r²SCAN+rVV10 shifted to the HSE06 gap gives Rb2TiSeS2 in Cmcm, orthorhombic a direct-transition absorption coefficient α(589 nm) of 2.9 per μm. r²SCAN shifted to the HSE06 gap predicts that BaAg(CO3)2 in C2/c has a direct-transition absorption coefficient α(589 nm) of 16 per μm. r²SCAN+rVV10 shifted to the HSE06 gap predicts that Cs8P2S in Immm, orthorhombic has a direct-transition absorption coefficient α(589 nm) of 25 per μm. r²SCAN+rVV10 shifted to the HSE06 gap gives Fr2CuBrCl6 in I4/mmm, tetragonal a direct-transition absorption coefficient α(589 nm) of 34 per μm. r²SCAN shifted to the HSE06 gap gives NaBC in P-6m2, hexagonal a direct-transition absorption coefficient α(589 nm) of 11 per μm. r²SCAN shifted to the HSE06 gap+SOC predicts that RaPoI in Immm has a direct-transition absorption coefficient α(589 nm) of 15 per μm. r²SCAN+U shifted to the HSE06 gap predicts that CaMoO3 in P21/c, monoclinic has a direct-transition absorption coefficient α(589 nm) of 30 per μm. r²SCAN shifted to the HSE06 gap gives LiBa3IrO6 in C2/c, monoclinic a direct-transition absorption coefficient α(589 nm) of 13 per μm and a limiting efficiency of a 0.5-micrometre-thick solar cell based on the direct absorption spectrum of 23.8 %. r²SCAN shifted to the HSE06 gap gives Na2AgPtO4 in P2/m, monoclinic a direct-transition absorption coefficient α(589 nm) of 47 per μm. r²SCAN+rVV10 shifted to the HSE06 gap gives potassium tritelluride in Pnma, orthorhombic a direct-transition absorption coefficient α(589 nm) of 23 per μm. r²SCAN+U+rVV10 shifted to the HSE06 gap gives MnNBr3 in C2/m, monoclinic a direct-transition absorption coefficient α(589 nm) of 25 per μm. r²SCAN shifted to the HSE06 gap predicts that Na2PdC2 in P-3m1, trigonal has a direct-transition absorption coefficient α(589 nm) of 7.8 per μm.